Relaxed structures from a DFT study of Mn on Pt's site at the 1/2⟨110⟩ 60° dislocation in Pt (Fm-3m)

They can include metastable forms and reference structures, such as a clean host or a free molecule. Learned potentials proposed many of the starting structures, and made any amorphous part.

The defect in the dipole's cell (MnPt629, net moment 4.2 μB), relaxed in PBEsol with the first 432 atoms held:
630
Lattice="42.2779 0 -0.6929 1.1936 27.1104 0.6847 0 0 8.3149" pbc="T T T"
Pt 24.826 0.915 -0.37
Pt 29.762 0.766 -0.285
Pt 19.886 1.14 -0.294
Pt 26.504 3.087 -0.287
Pt 14.929 1.365 -0.198
Pt 28.166 5.28 -0.194
Pt 23.306 5.441 -0.23
Pt 25.012 7.633 -0.173
Pt 31.406 2.979 -0.138
Pt 41.211 3.319 -0.053
Pt 34.724 0.798 -0.013
Pt 39.685 1.034 0.012
Pt 36.293 3.096 -0.031
Pt 23.578 12.271 -0.046
Pt 20.491 14.74 0.061
Pt 22.11 16.962 0.119
Pt 6.497 8.136 0.16
Pt 23.827 19.183 0.162
Pt 19.104 19.406 0.208
Pt 25.807 21.382 0.175
Pt 20.867 21.591 0.25
Pt 27.601 23.53 0.167
Pt 29.29 25.69 0.233
Pt 3.283 10.302 0.276
Pt 22.611 23.738 0.27
Pt 24.325 25.874 0.278
Pt 1.832 7.935 0.397
Pt 19.376 26.111 0.375
Pt 3.902 3.552 0.641
Pt 0.425 5.613 0.55
Pt 34.325 25.638 0.584
Pt 2.385 1.282 0.67
Pt 5.384 5.79 0.67
Pt 7.409 1.505 0.841
Pt 42.799 23.824 0.782
Pt 39.347 25.862 0.753
Pt 27.291 0.828 1.023
Pt 22.359 1.022 1.047
Pt 17.409 1.259 1.143
Pt 24.053 3.176 1.091
Pt 12.444 1.446 1.191
Pt 28.954 3.017 1.151
Pt 19.124 3.394 1.151
Pt 9.064 3.68 1.159
Pt 25.738 5.352 1.16
Pt 20.866 5.542 1.173
Pt 15.929 5.752 1.247
Pt 22.625 7.728 1.214
Pt 32.248 0.738 1.261
Pt 33.849 3.011 1.324
Pt 14.135 3.605 1.255
Pt 10.762 5.854 1.346
Pt 17.899 7.949 1.26
Pt 13.284 8.148 1.343
Pt 24.306 9.941 1.27
Pt 19.616 10.17 1.302
Pt 37.2 0.908 1.405
Pt 42.171 1.156 1.377
Pt 38.747 3.204 1.353
Pt 8.763 8.133 1.436
Pt 14.958 10.408 1.369
Pt 21.236 12.392 1.36
Pt 16.558 12.638 1.411
Pt 22.828 14.614 1.423
Pt 2.049 26.11 1.411
Pt 7.009 26.345 1.436
Pt 10.299 10.499 1.458
Pt 11.866 12.784 1.473
Pt 18.149 14.861 1.467
Pt 13.451 15.044 1.499
Pt 8.742 15.061 1.545
Pt 19.773 17.083 1.526
Pt 15.062 17.283 1.539
Pt 10.327 17.362 1.539
Pt 7.154 19.589 1.536
Pt 3.893 21.74 1.505
Pt 8.726 21.892 1.52
Pt 5.439 24.047 1.453
Pt 5.625 10.413 1.583
Pt 7.17 12.741 1.56
Pt 4.032 14.919 1.631
Pt 5.595 17.263 1.58
Pt 21.477 19.298 1.577
Pt 2.381 19.417 1.591
Pt 16.719 19.502 1.596
Pt 11.931 19.631 1.558
Pt 23.322 21.483 1.603
Pt 13.566 21.857 1.617
Pt 25.098 23.625 1.606
Pt 10.327 24.161 1.561
Pt 26.805 25.769 1.621
Pt 4.186 8.041 1.68
Pt 18.426 21.693 1.653
Pt 20.14 23.853 1.695
Pt 15.229 24.049 1.711
Pt 31.791 25.648 1.723
Pt 21.849 25.993 1.715
Pt 11.971 26.372 1.709
Pt 16.908 26.219 1.792
Pt 2.878 5.714 1.933
Pt 1.406 3.435 2.005
Pt 4.893 1.414 2.082
Pt 36.84 25.73 2.113
Pt 41.839 25.987 2.124
Pt 6.46 3.672 2.175
Pt 24.826 0.915 2.402
Pt 29.762 0.766 2.487
Pt 19.886 1.14 2.478
Pt 9.943 1.492 2.474
Pt 26.504 3.087 2.484
Pt 21.594 3.28 2.498
Pt 23.306 5.441 2.541
Pt 14.929 1.365 2.573
Pt 31.406 2.979 2.634
Pt 16.637 3.508 2.587
Pt 28.166 5.28 2.577
Pt 18.411 5.65 2.59
Pt 8.079 5.824 2.644
Pt 25.012 7.633 2.599
Pt 20.252 7.835 2.617
Pt 36.293 3.096 2.741
Pt 41.211 3.319 2.719
Pt 11.615 3.668 2.662
Pt 13.394 5.828 2.683
Pt 15.576 8.061 2.684
Pt 21.955 10.049 2.667
Pt 17.285 10.295 2.717
Pt 23.578 12.271 2.726
Pt 34.724 0.798 2.759
Pt 39.685 1.034 2.783
Pt 11.017 8.177 2.773
Pt 12.629 10.482 2.798
Pt 18.898 12.518 2.77
Pt 14.214 12.732 2.826
Pt 20.491 14.74 2.833
Pt 2.986 23.939 2.84
Pt 4.534 26.236 2.789
Pt 6.497 8.136 2.932
Pt 7.97 10.47 2.898
Pt 9.519 12.784 2.899
Pt 15.803 14.967 2.87
Pt 11.096 15.078 2.904
Pt 22.11 16.962 2.891
Pt 17.423 17.193 2.923
Pt 7.96 17.331 2.938
Pt 12.695 17.344 2.923
Pt 23.827 19.183 2.934
Pt 4.767 19.512 2.939
Pt 9.541 19.634 2.925
Pt 25.807 21.382 2.947
Pt 1.466 21.637 2.916
Pt 6.312 21.83 2.886
Pt 11.142 21.902 2.95
Pt 27.601 23.53 2.939
Pt 7.883 24.131 2.87
Pt 9.486 26.403 2.935
Pt 3.283 10.302 3.048
Pt 4.817 12.664 3.001
Pt 6.387 15.004 2.968
Pt 3.231 17.173 3.01
Pt 19.104 19.406 2.98
Pt 14.325 19.58 2.967
Pt 20.867 21.591 3.021
Pt 15.994 21.783 3.035
Pt 22.611 23.738 3.042
Pt 12.779 24.121 3.044
Pt 29.29 25.69 3.004
Pt 24.325 25.874 3.05
Pt 17.681 23.958 3.103
Pt 19.376 26.111 3.147
Pt 1.832 7.935 3.169
Pt 14.443 26.308 3.173
Pt 0.425 5.613 3.322
Pt 2.385 1.282 3.441
Pt 3.902 3.552 3.412
Pt 5.385 5.79 3.442
Pt 34.325 25.638 3.356
Pt 39.347 25.862 3.524
Pt 7.409 1.505 3.613
Pt 42.799 23.824 3.553
Pt 27.291 0.828 3.794
Pt 22.359 1.022 3.818
Pt 17.409 1.259 3.915
Pt 28.954 3.017 3.923
Pt 24.053 3.176 3.863
Pt 19.124 3.394 3.923
Pt 9.064 3.68 3.931
Pt 25.738 5.352 3.931
Pt 20.866 5.543 3.944
Pt 32.248 0.738 4.032
Pt 12.444 1.446 3.963
Pt 14.135 3.605 4.027
Pt 15.929 5.752 4.018
Pt 22.625 7.728 3.986
Pt 17.9 7.949 4.032
Pt 24.306 9.941 4.042
Pt 42.171 1.156 4.149
Pt 33.849 3.011 4.096
Pt 38.747 3.204 4.125
Pt 10.763 5.854 4.118
Pt 13.284 8.148 4.114
Pt 19.616 10.17 4.074
Pt 14.958 10.408 4.14
Pt 21.236 12.392 4.132
Pt 37.2 0.908 4.177
Pt 8.763 8.133 4.208
Pt 10.299 10.499 4.23
Pt 16.558 12.638 4.183
Pt 11.866 12.784 4.245
Pt 22.828 14.614 4.195
Pt 18.149 14.861 4.239
Pt 5.439 24.047 4.225
Pt 2.049 26.11 4.182
Pt 7.009 26.345 4.208
Pt 7.17 12.741 4.331
Pt 13.451 15.044 4.271
Pt 8.742 15.061 4.316
Pt 19.773 17.083 4.298
Pt 15.062 17.283 4.311
Pt 10.327 17.362 4.311
Pt 21.477 19.298 4.349
Pt 7.153 19.589 4.308
Pt 11.931 19.631 4.33
Pt 3.893 21.74 4.277
Pt 8.726 21.892 4.292
Pt 10.327 24.161 4.332
Pt 5.625 10.413 4.355
Pt 4.032 14.919 4.403
Pt 5.595 17.263 4.352
Pt 2.381 19.417 4.362
Pt 16.719 19.502 4.367
Pt 23.322 21.483 4.375
Pt 18.426 21.693 4.425
Pt 13.566 21.857 4.389
Pt 25.097 23.625 4.377
Pt 26.805 25.769 4.392
Pt 4.186 8.041 4.452
Pt 20.14 23.853 4.467
Pt 15.229 24.049 4.482
Pt 31.791 25.648 4.495
Pt 21.849 25.992 4.487
Pt 11.971 26.372 4.48
Pt 16.908 26.219 4.564
Pt 2.878 5.714 4.705
Pt 1.406 3.435 4.777
Pt 4.894 1.414 4.854
Pt 6.46 3.672 4.947
Pt 36.84 25.729 4.884
Pt 41.839 25.987 4.895
Pt 24.826 0.915 5.174
Pt 19.886 1.14 5.25
Pt 9.943 1.492 5.246
Pt 29.762 0.766 5.259
Pt 14.929 1.365 5.345
Pt 26.504 3.087 5.256
Pt 21.594 3.28 5.27
Pt 28.166 5.28 5.349
Pt 23.306 5.441 5.313
Pt 31.406 2.979 5.406
Pt 16.638 3.508 5.359
Pt 11.615 3.668 5.433
Pt 18.412 5.65 5.362
Pt 8.079 5.824 5.416
Pt 25.012 7.633 5.37
Pt 20.252 7.835 5.389
Pt 21.955 10.049 5.439
Pt 34.724 0.798 5.53
Pt 36.293 3.096 5.513
Pt 41.211 3.319 5.491
Pt 13.394 5.828 5.455
Pt 15.576 8.061 5.456
Pt 11.017 8.177 5.545
Pt 17.285 10.295 5.489
Pt 23.578 12.271 5.498
Pt 18.898 12.518 5.542
Pt 39.685 1.034 5.555
Pt 12.629 10.482 5.569
Pt 14.214 12.732 5.597
Pt 20.491 14.74 5.604
Pt 15.803 14.967 5.641
Pt 2.986 23.939 5.612
Pt 7.883 24.131 5.642
Pt 4.534 26.236 5.56
Pt 6.497 8.136 5.703
Pt 7.97 10.47 5.67
Pt 9.519 12.784 5.67
Pt 6.387 15.004 5.739
Pt 11.096 15.078 5.675
Pt 22.11 16.962 5.663
Pt 17.423 17.193 5.695
Pt 7.96 17.331 5.71
Pt 12.695 17.344 5.695
Pt 23.827 19.183 5.705
Pt 4.767 19.512 5.711
Pt 9.541 19.634 5.697
Pt 14.325 19.58 5.739
Pt 25.806 21.382 5.718
Pt 1.465 21.637 5.688
Pt 6.312 21.83 5.658
Pt 11.142 21.902 5.722
Pt 27.6 23.529 5.711
Pt 9.486 26.403 5.706
Pt 3.283 10.302 5.819
Pt 4.817 12.664 5.772
Pt 3.231 17.173 5.782
Pt 19.104 19.406 5.751
Pt 20.867 21.591 5.793
Pt 15.994 21.783 5.807
Pt 22.61 23.738 5.813
Pt 12.779 24.121 5.815
Pt 29.29 25.69 5.776
Pt 24.325 25.874 5.822
Pt 1.832 7.935 5.94
Pt 17.68 23.958 5.875
Pt 19.376 26.111 5.919
Pt 14.443 26.308 5.944
Pt 0.425 5.613 6.093
Pt 34.325 25.638 6.127
Pt 2.385 1.282 6.213
Pt 3.902 3.552 6.184
Pt 5.385 5.79 6.213
Pt 42.799 23.824 6.325
Pt 39.347 25.862 6.296
Pt 7.409 1.505 6.384
Pt 27.291 0.828 6.566
Pt 22.359 1.022 6.59
Pt 24.053 3.176 6.634
Pt 17.409 1.259 6.687
Pt 12.444 1.446 6.735
Pt 28.954 3.017 6.695
Pt 19.124 3.394 6.695
Pt 9.064 3.68 6.702
Pt 25.738 5.352 6.703
Pt 20.866 5.543 6.716
Pt 32.248 0.738 6.804
Pt 14.135 3.605 6.798
Pt 15.929 5.752 6.79
Pt 22.625 7.728 6.758
Pt 17.9 7.949 6.803
Pt 24.306 9.941 6.814
Pt 19.616 10.17 6.846
Pt 37.2 0.908 6.948
Pt 42.171 1.156 6.921
Pt 33.849 3.011 6.867
Pt 38.747 3.204 6.897
Pt 10.762 5.854 6.889
Pt 13.284 8.148 6.886
Pt 14.958 10.408 6.912
Pt 21.236 12.392 6.904
Pt 8.763 8.133 6.98
Pt 10.299 10.499 7.002
Pt 16.558 12.638 6.954
Pt 11.866 12.784 7.017
Pt 22.828 14.614 6.966
Pt 18.149 14.861 7.011
Pt 13.451 15.044 7.042
Pt 3.893 21.74 7.048
Pt 5.439 24.047 6.996
Pt 2.049 26.11 6.954
Pt 7.009 26.345 6.979
Pt 5.625 10.413 7.126
Pt 7.17 12.741 7.103
Pt 8.742 15.061 7.088
Pt 19.773 17.083 7.07
Pt 5.595 17.263 7.123
Pt 15.062 17.283 7.083
Pt 10.327 17.362 7.083
Pt 21.477 19.298 7.12
Pt 2.381 19.417 7.134
Pt 16.719 19.502 7.139
Pt 7.153 19.589 7.08
Pt 11.931 19.631 7.101
Pt 23.322 21.483 7.147
Pt 8.726 21.892 7.063
Pt 25.097 23.625 7.149
Pt 10.327 24.161 7.104
Pt 4.186 8.041 7.224
Pt 4.032 14.919 7.174
Pt 18.426 21.693 7.196
Pt 13.566 21.857 7.16
Pt 20.14 23.853 7.239
Pt 26.805 25.769 7.164
Pt 15.229 24.049 7.254
Pt 31.791 25.648 7.266
Pt 21.849 25.992 7.259
Pt 16.908 26.219 7.336
Pt 11.971 26.372 7.252
Pt 1.406 3.435 7.549
Pt 2.878 5.714 7.477
Pt 4.893 1.414 7.625
Pt 6.46 3.672 7.718
Pt 36.84 25.729 7.656
Pt 41.839 25.987 7.667
Pt 9.943 1.492 8.018
Pt 21.594 3.28 8.042
Pt 16.637 3.508 8.131
Pt 18.411 5.65 8.134
Pt 11.615 3.668 8.205
Pt 8.079 5.824 8.187
Pt 13.393 5.828 8.227
Pt 20.252 7.835 8.16
Pt 15.576 8.061 8.227
Pt 21.955 10.049 8.211
Pt 11.017 8.177 8.317
Pt 17.285 10.295 8.261
Pt 12.629 10.482 8.341
Pt 18.898 12.518 8.314
Pt 4.533 26.236 8.332
Pt 7.97 10.47 8.442
Pt 14.214 12.732 8.369
Pt 9.519 12.784 8.442
Pt 15.803 14.967 8.413
Pt 11.096 15.078 8.447
Pt 6.312 21.83 8.429
Pt 2.986 23.939 8.384
Pt 7.883 24.131 8.414
Pt 4.817 12.664 8.544
Pt 6.387 15.004 8.511
Pt 17.423 17.193 8.467
Pt 7.96 17.331 8.482
Pt 12.695 17.344 8.467
Pt 4.767 19.512 8.483
Pt 9.541 19.634 8.468
Pt 14.325 19.58 8.511
Pt 1.465 21.637 8.46
Pt 11.142 21.902 8.493
Pt 9.485 26.403 8.478
Pt 3.231 17.173 8.554
Pt 15.994 21.783 8.578
Pt 17.68 23.958 8.647
Pt 12.779 24.121 8.587
Pt 14.443 26.308 8.716
Pt 40.857 10.075 -0.263
Pt 42.397 12.441 -0.334
Pt 39.245 14.581 -0.257
Pt 39.348 7.726 -0.169
Pt 36.132 9.899 -0.158
Pt 37.697 12.224 -0.208
Pt 33.007 5.254 -0.098
Pt 37.837 5.405 -0.083
Pt 29.798 7.505 -0.135
Pt 34.577 7.568 -0.115
Pt 31.402 9.779 -0.116
Pt 26.669 9.854 -0.117
Pt 28.285 12.096 -0.076
Pt 33.004 12.117 -0.123
Pt 29.873 14.357 -0.052
Mn 34.553 14.409 -0.136
Pt 25.169 14.496 0.011
Pt 31.429 16.641 -0.04
Pt 32.963 18.988 -0.019
Pt 26.769 16.726 0.052
Pt 28.442 18.985 0.077
Pt 30.983 21.283 0.075
Pt 32.674 23.461 0.27
Pt 36.344 21.346 0.759
Pt 37.828 23.59 0.783
Pt 41.307 21.53 0.872
Pt 39.895 19.205 1.023
Pt 40.048 12.33 1.119
Pt 41.604 14.701 1.059
Pt 38.433 16.834 1.143
Pt 30.591 5.237 1.245
Pt 27.405 7.557 1.228
Pt 41.733 7.83 1.162
Pt 38.496 9.971 1.185
Pt 35.335 12.175 1.212
Pt 36.876 14.475 1.178
Pt 35.418 5.316 1.307
Pt 40.266 5.507 1.277
Pt 32.192 7.514 1.269
Pt 36.962 7.635 1.252
Pt 29.037 9.796 1.272
Pt 33.772 9.834 1.253
Pt 30.642 12.069 1.288
Pt 25.927 12.167 1.324
Pt 32.234 14.359 1.277
Pt 33.767 16.642 1.276
Pt 35.229 18.991 1.258
Pt 27.515 14.403 1.366
Pt 29.099 16.653 1.395
Pt 30.708 18.96 1.419
Pt 24.441 16.838 1.475
Pt 26.15 19.072 1.508
Pt 28.347 21.308 1.508
Pt 30.122 23.47 1.533
Pt 33.656 21.313 1.561
Pt 0.935 10.184 1.743
Pt 2.467 12.557 1.679
Pt 0.866 17.069 1.683
Pt 35.274 23.47 2.023
Pt 40.325 23.708 2.188
Pt 42.272 19.313 2.337
Pt 38.854 21.426 2.261
Pt 42.398 12.442 2.437
Pt 40.788 16.957 2.448
Pt 40.858 10.074 2.509
Pt 39.261 14.585 2.518
Pt 37.541 19.098 2.507
Pt 29.801 7.51 2.636
Pt 39.348 7.725 2.603
Pt 36.135 9.88 2.617
Pt 32.989 12.089 2.649
Pt 37.688 12.231 2.562
Pt 34.558 14.403 2.598
Pt 36.101 16.726 2.609
Pt 33.006 5.253 2.674
Pt 37.838 5.402 2.688
Pt 34.577 7.559 2.656
Pt 31.406 9.784 2.655
Pt 26.669 9.853 2.655
Pt 28.28 12.095 2.695
Pt 29.858 14.356 2.724
Pt 31.437 16.635 2.728
Pt 25.168 14.496 2.782
Pt 26.769 16.727 2.823
Pt 28.44 18.988 2.849
Pt 32.958 19.01 2.759
Pt 30.983 21.285 2.847
Pt 32.674 23.462 3.042
Pt 1.679 14.815 3.075
Pt 36.352 21.348 3.529
Pt 41.306 21.529 3.643
Pt 37.833 23.59 3.554
Pt 41.615 14.702 3.832
Pt 39.896 19.205 3.794
Pt 41.733 7.829 3.934
Pt 40.046 12.328 3.888
Pt 38.443 16.837 3.916
Pt 30.591 5.239 4.016
Pt 40.266 5.506 4.049
Pt 32.191 7.512 4.041
Pt 27.407 7.557 3.999
Pt 36.965 7.623 4.026
Pt 29.037 9.796 4.043
Pt 33.772 9.818 4.027
Pt 38.497 9.971 3.955
Pt 35.336 12.153 4
Pt 36.896 14.481 3.968
Pt 35.227 19.004 4.029
Pt 35.417 5.312 4.08
Pt 30.633 12.067 4.062
Pt 25.925 12.166 4.096
Pt 27.506 14.405 4.14
Pt 32.22 14.356 4.063
Pt 33.763 16.664 4.062
Pt 29.102 16.655 4.165
Pt 24.441 16.838 4.247
Pt 30.704 18.96 4.189
Pt 26.15 19.072 4.28
Pt 28.347 21.309 4.281
Pt 33.669 21.324 4.334
Pt 30.122 23.47 4.305
Pt 0.935 10.184 4.515
Pt 2.467 12.557 4.45
Pt 0.869 17.071 4.455
Pt 35.281 23.472 4.795
Pt 38.852 21.425 5.034
Pt 40.325 23.707 4.96
Pt 42.272 19.313 5.11
Pt 42.397 12.442 5.209
Pt 40.789 16.956 5.221
Pt 40.858 10.074 5.28
Pt 37.689 12.231 5.338
Pt 39.262 14.585 5.281
Pt 37.54 19.096 5.28
Pt 33.006 5.253 5.446
Pt 29.801 7.51 5.409
Pt 34.577 7.559 5.429
Pt 39.348 7.725 5.375
Pt 31.406 9.784 5.427
Pt 26.669 9.853 5.427
Pt 36.136 9.879 5.381
Pt 32.988 12.089 5.421
Pt 34.552 14.406 5.442
Pt 36.101 16.725 5.38
Pt 37.838 5.402 5.461
Pt 28.28 12.095 5.468
Pt 29.86 14.356 5.488
Pt 31.438 16.636 5.505
Pt 32.958 19.017 5.522
Pt 25.168 14.496 5.555
Pt 26.769 16.727 5.596
Pt 28.44 18.987 5.621
Pt 30.985 21.286 5.618
Pt 1.679 14.815 5.848
Pt 32.676 23.46 5.815
Pt 36.344 21.341 6.303
Pt 37.829 23.589 6.326
Pt 41.306 21.529 6.414
Pt 41.605 14.701 6.606
Pt 39.895 19.204 6.567
Pt 41.733 7.829 6.706
Pt 38.496 9.971 6.725
Pt 40.048 12.33 6.658
Pt 38.434 16.832 6.69
Pt 30.591 5.238 6.788
Pt 40.266 5.507 6.821
Pt 32.192 7.513 6.813
Pt 27.405 7.557 6.77
Pt 36.961 7.635 6.799
Pt 29.037 9.796 6.815
Pt 33.771 9.832 6.801
Pt 30.643 12.07 6.836
Pt 35.334 12.173 6.784
Pt 36.881 14.475 6.755
Pt 33.767 16.641 6.846
Pt 35.228 18.983 6.801
Pt 35.418 5.317 6.852
Pt 25.927 12.168 6.868
Pt 27.516 14.404 6.913
Pt 32.238 14.362 6.854
Pt 29.1 16.653 6.935
Pt 24.441 16.838 7.019
Pt 30.708 18.961 6.96
Pt 26.15 19.072 7.052
Pt 28.347 21.308 7.053
Pt 33.658 21.309 7.107
Pt 30.122 23.47 7.077
Pt 2.467 12.557 7.222
Pt 0.867 17.069 7.228
Pt 0.935 10.184 7.286
Pt 35.274 23.468 7.566
Pt 40.325 23.708 7.731
Pt 38.857 21.432 7.804
Pt 42.272 19.313 7.881
Pt 40.784 16.954 7.992
Pt 37.543 19.107 8.05
Pt 36.089 16.7 8.153
Pt 1.678 14.814 8.619
